Computed values

interstitial platinum within the layer of free-standing single-layer 2H-MoTe2 by dielectric-dependent range-separated hybrid r2SCAN (remark: such values missed their lab check) => (0/-) CTL above the VBM 1.37 eV, (0/-) CTL below the CBM 0.53 eV, (0/-1) transition level referenced to vacuum -4.03 eV
A-type lanthanum oxide, substitutional titanium on the lanthanum site, total spin moment of 0 μB in the -1 charge state and 1 μB in the -2 charge state by DFT-HSE06 (remark: the spin is unsure; a lower electronic state was found; such values missed their lab check) => Franck–Condon shift dFC in charge state -1, from the geometry of charge state -2 1.04 eV, Huang–Rhys factor S for relaxation in charge state -1 from the geometry of charge state -2 29, effective phonon energy ħΩ in charge state -1, along the -1/-2 configuration coordinate 30 meV, Franck–Condon shift dFC in charge state -2, from the geometry of charge state -1 0.97 eV, Huang–Rhys factor S for relaxation in charge state -2 from the geometry of charge state -1 32, effective phonon energy ħΩ in charge state -2, along the -1/-2 configuration coordinate 24 meV
Si3Ge (P-4m2) with Tl on 2.08% of the Si sites (7.5×10²⁰ cm⁻³), ordered alloy, periodic array of neutral dopants, site beside 2 Si and 2 Ge, at the undoped r2SCAN lattice, site symmetry mm2, no spin-orbit coupling by LAK on r2SCAN geometries (remark: the same calculation in HSE06 missed its lab check; another form is close in energy, and other methods may prefer it) => optical effective mass of the undoped host at the same hole concentration in the rigid-band approximation 0.359 m0, bare plasma energy for the same number of holes in the rigid bands of the undoped host 1.70 eV
ligand redistribution RuCl2(CO)3(g) + Al(CH3)3(g) → Ru(CH3)Cl(CO)3(g) + Al(CH3)2Cl(g) by transition-state theory with Eckart tunneling on PW6B95-D3(BJ)//ωB97X-D3(BJ) (ωB97X-V for some structures) (remark: not checked against measurements; in ωB97M-V at 300 °C it's limited by collisions, so only an upper bound; overstated, as the saddle lies below the reactants; the pair may be trapped as a complex) => base-10 logarithm of the limiting high-pressure rate constant k∞ in cm³ molecule⁻¹ s⁻¹ at 100 °C -9.5, base-10 logarithm of the limiting high-pressure rate constant k∞ in cm³ molecule⁻¹ s⁻¹ at 200 °C -9.5, base-10 logarithm of the limiting high-pressure rate constant k∞ in cm³ molecule⁻¹ s⁻¹ at 300 °C -9.4, base-10 logarithm of the limiting high-pressure rate constant k∞ in cm³ molecule⁻¹ s⁻¹ at 400 °C -9.5
SiH3SiHSiH3 adsorbed on Si-terminated PtSi(011) (axes b < a < c) with 6.3 Cl per nm² adsorbed beforehand, slab area 1.58 × 10⁻¹⁴ cm² per cell by rev-vdW-DF2 (remark: this method missed its lab check on clean surfaces) => energy of formation from SiH4(g) and H2(g) -0.01 eV, adsorption energy difference from the bare surface (positive if weaker) 1.15 eV
hydroxylated monoclinic HfO2(-111), with 2.3 terminal OH and 2.3 bridging OH per nm², surface O atom (bonded to 3 Hf, and to Ge of the adsorbate; 1.0 Å below the adsorbate-free surface's top heavy atom) beside intact adsorbed GeCl4, coverage 0.76 per nm² by r2SCAN+rVV10 (remark: at best metastable, as a reacted form is lower) => min. O-Hf bond distance 2.27 Å, longest O–Hf bond length 2.50 Å, d(O–Ge_ads) 1.96 Å
hafnium-doped Ga2O3 in the α (R-3c) phase (Hf on 6.25% of Ga sites, 2.6×10²¹ Hf atoms per cm³), periodically doped with neutral impurities, r2SCAN cell parameters from before doping, excluding SOC by TASK on r2SCAN geometries (remark: the same calculation in HSE06 missed its lab check) => rigid-band conductivity effective mass of the pure host at the same free-electron density 0.539 m0, unscreened plasma energy Ep for an equal density of conduction electrons in the frozen band structure of the undoped crystal 2.57 eV
CuAu-ordered AlGaAs2, substitutional bromine on the arsenic site, atomically ordered alloy, each species in equilibrium with its pure elemental phase by r2SCAN with HSE06 band edges (remark: not checked against measurements) => defect formation energy at mid-gap 1.33 eV, favoured charge state with the Fermi energy at the middle of the band gap 2 e
the aqueous cleavage of the Si-Ge bond of SiF3-Ge(SiH3)3 (a cluster model of SiGe) by F⁻, 3 further explicit waters, etchant at 1 mol/L, associative path by ωB97M-V/C-PCM//B3LYP-D4 (remark: this method missed its lab check; no saddle was found, so a constrained structure stands in for it) => free energy of the Si–F bond-forming transition state TS1 relative to the isolated reactants at 25 °C 36.2 kJ/mol
the gas-phase oxidative addition Pt(CH2CHCH2)2 + SiH4 → PtH(CH2CHCH2)2(SiH3) by ωB97X-D3(BJ) => interatomic distance of the former Si–H bond in the product 2.46 Å, Si–H Mayer bond order in the product (broken bond) 0.14, interatomic distance R(Pt-Si) of the newly created bond in the product 2.33 Å, BO_Mayer(Pt–Si) of the new bond in the product 0.89, interatomic distance R(Pt-H) of the newly created bond in the product 1.58 Å, BO_Mayer(Pt–H) of the new bond in the product 0.78
the product complex of the gas-phase ligand exchange AlH(CH3)2 + SnCl4 → AlH(CH3)Cl + Sn(CH3)Cl3, singlet by ωB97M-V//ωB97X-D3(BJ) (remark: not checked against measurements) => enthalpy at 298 K with respect to the infinitely separated reactants -154.6 kJ/mol
a-InGaZnO (In:Ga:Zn = 3:2:1), In atom (bonded to 5 O and 1 H; to 5 O without the defect; 1.88 Å from the defect) at an O vacancy with one H 2.3 Å away (charge -1; as H on metal; the missing O was bonded to 2 In and 2 Ga; the metals nearest to the vacant site are In at 1.8 Å, Ga at 2.2 Å, In at 2.4 Å, Ga at 2.4 Å and In at 2.8 Å) by HSE06 on r2SCAN geometries (remark: such values missed their lab check, which had only other elements; a learned potential made the glass; metals trap two of the electrons, and in HSE06 such forms are almost never as stable as charge +1) => indium-115 quadrupolar coupling C_Q 206 MHz
the aqueous cleavage of the Si-Si bond of SiH2F-SiH3 (a cluster model of silicon) by acid hydrolysis with H3O⁺, 3 further explicit waters, etchant at 1 mol/L, an alternative to the lowest path found, direct path with no adduct by ωB97M-V/C-PCM//B3LYP-D4 (remark: this method missed its lab check; probably too high, as the hydronium must stay beside the bond) => free energy of activation ΔG_act (25 °C, max. rise from reactants or any prior minimum) 185.3 kJ/mol
a-InGaZnO (In:Ga:Zn = 2:1:1), O atom (bonded to 1 In and 2 Ga; 2.72 Å from the defect) at interstitial H (charge -1; as H on metal; nearest metals Ga at 1.6 Å, In at 2.6 Å, Ga at 2.7 Å, Zn at 2.7 Å and Ga at 2.8 Å) by DFT-r2SCAN (remark: not checked against measurements; a learned potential made the glass; usually not the lowest form at this charge; without the cell's charged background, about 0.2 eV higher per unit of positive charge; with the core hole its sign may differ) => initial-state oxygen 1s core-electron binding energy minus its mean value in the film without defects -0.15 eV, O 1s binding energy shift without final-state effects, relative to the same atom in the absence of the defect -0.11 eV
Hf-doped GaAs (F-43m, 6.9×10²⁰ cm⁻³, 3.12% of Ga sites substituted), periodically doped with neutral impurities, r2SCAN cell parameters from before doping, excluding SOC by TASK on r2SCAN geometries (remark: not checked against measurements) => impurity potential seen by electrons 0.42 eV from EC at a crystal momentum transfer of 0.96 Å⁻¹ (rms matrix element × V_cell) 52 eV Å³
amorphous Ga-Zn oxide (Ga:Zn = 1:1), Ga atom (bonded to 4 O at 1.81 to 1.87 Å) (the 3rd highest in coupling of 3 such), defect-free, quenched sample 8 by HSE06 on r2SCAN geometries (remark: such values missed their lab check; a learned potential made the glass) => C_Q(⁷¹Ga) 9.4 MHz
gaseous SbH2(NEt2), name: (diethylamido)dihydridoantimony by ωB97M-V without VV10//ωB97X-D3(BJ) => dipole moment 0.71 D
tantalum trialuminide (space group I4/mmm, tetragonal), D022, uniaxial [001] tension under a fixed hydrostatic pressure of 8 GPa, all other stress components relaxed, stress and strain taken as increments from the hydrostatic state by RPBE => σ_true at 1% tensile strain 2.86 GPa, σ_true at 2.5% tensile strain 7.00 GPa, σ_true at 5% tensile strain 13.4 GPa, σ_true at 7.5% tensile strain 19.0 GPa, σ_true at 10% tensile strain 23.8 GPa, σ_true at 12.5% tensile strain 27.8 GPa
clean Ru(0001) surface, band of the symmetric C-H stretch of CH3 bonded to three Ru (3 modes per cell) at the reacting site after the step AlMe2* → AlMe* + Me* (earlier: AlMe3 monomer dissociates at its bond to Me), computational cell 1.0 nm² in area by rev-vdW-DF2 (remark: one Me had left the Al atom beforehand, which the equation doesn't show; the product may have lower forms) => average length of the bonds undergoing the stretching vibration 1.126 Å
interstitial H near the interface of SiO2 on Si0.5Ge0.5(001) strained to Si, 1.1 Å into the amorphous SiO2 from interface 2, bonded to 1 O at charge +1, bonded to 1 Si at charge -1, Fermi level at the VBM of Si0.5Ge0.5, against H2 molecules by DFT-r2SCAN (remark: one site in one model; its rebonding leaves an atom further out short of a bond; not checked against measurements) => formation energy of the defect with charge q = 0 1.00 eV
P21/c HfO2 co-doped with 6.25% La on the cation sublattice and 3.12% H on the anion sublattice, fully relaxed, single Hf30La2O62H2 SQS by r2SCAN+rVV10 => average transverse effective charge Z*T of La 4.18 e, average transverse effective charge Z*T of Hf 5.12 e, average transverse effective charge Z*T of O -2.58 e, average transverse effective charge Z*T of H -0.93 e
a shorted capacitor of polar (Pca21) Hf0.5Zr0.5O2 (111) between Ir(111) electrodes, 6 cation planes thick, ordered alloy, fcc Ir strained to fit the film, abrupt single-domain model, polarization counted from cubic fluorite, polarized from bottom to top, with one O vacancy in the outermost layer at the bottom interface, one per 45 Å², neutral cell by r2SCAN+rVV10 (remark: not checked against measurements) => post-relaxation distance from the vacant lattice site to the closest Zr 2.08 Å, post-relaxation distance from the vacant lattice site to the closest O 2.15 Å, post-relaxation distance from the vacant lattice site to the closest Ir 1.71 Å, post-relaxation distance from the vacant lattice site to the closest Hf 2.05 Å
C-type yttrium oxide, V_O-mediated F_O diffusion, path: the lowest for long-range travel, charge +3 by DFT-PBEsol (remark: the pair may not be bound; a rival form or path lies close; not checked against measurements) => minimum eigenvalue of ΔPij = Pij(saddle) − ⟨Pij(ground state)⟩, averaged over orientations, P being the elastic dipole tensor (positive for expansion) -2.0 eV, middle principal value of the elastic dipole difference between the transition state and the orientational average of the ground state, positive for expansion 3.3 eV, highest principal value of the activation elastic dipole tensor (saddle point minus orientation-averaged ground state, positive for expansion) 6.4 eV
w-aluminum nitride, nitrogen-site vacancy neighboring substitutional boron on the aluminum site, charge +1, Cs symmetry, local vibrational mode: the 2nd highest of 2 by HSE06 at r2SCAN's lattice (remark: may lie within the host's longitudinal optical band) => harmonic vibrational frequency 973 cm^-1